First-principles data

We ran r²SCAN on CaLaO2(O2) (space group Cm, No. 8) (remark: may be too low, without LO-TO splitting) and found that its maximum phonon frequency is 1137 cm⁻¹.